Hf2Ti4C3N in C2 by PET-OMat-S (machine-learned potential) → transverse elastic wave velocity in the polycrystal 3.921 km/s, Debye temperature from elastic constants 548.4 K
B3N2P in Imm2 by BLYP → transverse elastic wave velocity in the polycrystal 8.668 km/s, Debye temperature from elastic constants 1407 K
Al₂Ag₂SSe₃ in C2, monoclinic by DFT-PBEsol → transverse elastic wave velocity in the polycrystal 1.897 km/s, Debye temperature from elastic constants 222.7 K
GeSi₇ in Pmm2, orthorhombic by DFT-PBEsol → transverse elastic wave velocity in the polycrystal 4.699 km/s, Debye temperature from elastic constants 567.3 K
Al₃AgTi₂ in R3̄m, rhombohedral by DFT-PBEsol → transverse elastic wave velocity in the polycrystal 4.149 km/s, Debye temperature from elastic constants 542.9 K
ZrHf₂N in C2, monoclinic by PET-OMat-S (machine-learned potential) → transverse elastic wave velocity in the polycrystal 2.581 km/s, Debye temperature from elastic constants 328.4 K
CoFe₃Ca₂Si₂P₂ in C2, monoclinic by MACE-MPA-0 (machine-learned potential) → transverse elastic wave velocity in the polycrystal 4.041 km/s, Debye temperature from elastic constants 541.7 K
Lu₂AsPO₈ in I4̄m2, tetragonal by PET-OMAD-S (machine-learned potential) → transverse elastic wave velocity in the polycrystal 2.895 km/s, Debye temperature from elastic constants 418.5 K
Cu2HgGeTeS2Se in Cm by PET-MAD-S 1.6 (machine-learned potential) → transverse elastic wave velocity in the polycrystal 1.939 km/s, Debye temperature from elastic constants 228.1 K
VTi₃C₄ in Pm3̄m, cubic by DFT-r2SCAN → transverse elastic wave velocity in the polycrystal 6.233 km/s, Debye temperature from elastic constants 957.2 K
Pd₃NiW in Cm, monoclinic by SevenNet-0 (machine-learned potential) → transverse elastic wave velocity in the polycrystal 1.826 km/s, Debye temperature from elastic constants 253.0 K
LaCuPt2Zn2 in Cccm by DFT-PBEsol → transverse elastic wave velocity in the polycrystal 2.309 km/s, Debye temperature from elastic constants 298.6 K
LuMgNO in Pmma, orthorhombic by DFT-PBEsol → transverse elastic wave velocity in the polycrystal 2.807 km/s, Debye temperature from elastic constants 393.1 K
Hf6Mo2WPd3 in Cmmm by SevenNet-l3i5 (machine-learned potential) → transverse elastic wave velocity in the polycrystal 1.442 km/s, Debye temperature from elastic constants 184.6 K
V₂SiGe in P2₁, monoclinic by PET-OMAD-S (machine-learned potential) → transverse elastic wave velocity in the polycrystal 3.571 km/s, Debye temperature from elastic constants 499.4 K
Ge2AlTaO6 in R-3m by DFT-PBEsol → transverse elastic wave velocity in the polycrystal 3.637 km/s, Debye temperature from elastic constants 527.9 K
AlCo₂Si in P4/mmm, tetragonal by DFT-HSE06 → transverse elastic wave velocity in the polycrystal 4.228 km/s, Debye temperature from elastic constants 632.5 K
InGa2Al2P5 in I-4m2 by DFT-PBEsol → transverse elastic wave velocity in the polycrystal 3.514 km/s, Debye temperature from elastic constants 420.3 K
Ba3CuAg2O6 in C2/m by MACE-MPA-0 (machine-learned potential) → transverse elastic wave velocity in the polycrystal 2.599 km/s, Debye temperature from elastic constants 335.1 K
Au₄Ca₄AsP₃ in Imm2, orthorhombic by DFT-PBEsol → transverse elastic wave velocity in the polycrystal 2.283 km/s, Debye temperature from elastic constants 276.2 K
HfSn2SiO8 in Cmm2 by DFT-PBEsol → transverse elastic wave velocity in the polycrystal 3.940 km/s, Debye temperature from elastic constants 586.7 K
CoNi2In3 in P4/mmm by DFT-PBEsol → transverse elastic wave velocity in the polycrystal 2.280 km/s, Debye temperature from elastic constants 310.5 K
zinc metaborate in C2/c, monoclinic by PBEsol+U → transverse elastic wave velocity in the polycrystal 4.274 km/s, Debye temperature from elastic constants 720.7 K
NbLu₃O₇ in Cmcm, orthorhombic by DFT-PBEsol → transverse elastic wave velocity in the polycrystal 3.163 km/s, Debye temperature from elastic constants 453.3 K
SnGe2S6 in Fdd2 by DFT-PBEsol → transverse elastic wave velocity in the polycrystal 1.394 km/s, Debye temperature from elastic constants 150.0 K
W₂SiGe in P2/m, monoclinic by DFT-PBEsol → transverse elastic wave velocity in the polycrystal 2.295 km/s, Debye temperature from elastic constants 312.9 K
InYP₂O₈ in I4̄m2, tetragonal by DFT (LDA) → transverse elastic wave velocity in the polycrystal 3.680 km/s, Debye temperature from elastic constants 549.6 K
Ga₄SrSe₇ in C2/c, monoclinic by DFT-PBEsol → transverse elastic wave velocity in the polycrystal 1.761 km/s, Debye temperature from elastic constants 193.7 K
Mg₂Si₂P₃Bi in C2, monoclinic by DFT-PBEsol → transverse elastic wave velocity in the polycrystal 2.598 km/s, Debye temperature from elastic constants 304.5 K
AgHg2InSe3S in Cm by DFT-PBEsol → transverse elastic wave velocity in the polycrystal 1.417 km/s, Debye temperature from elastic constants 158.3 K
Al7P4As3 in R3m by DFT-PBEsol → transverse elastic wave velocity in the polycrystal 3.804 km/s, Debye temperature from elastic constants 453.7 K
Pb₆Se₄S in C2, monoclinic by DFT-PBEsol → transverse elastic wave velocity in the polycrystal 1.409 km/s, Debye temperature from elastic constants 153.0 K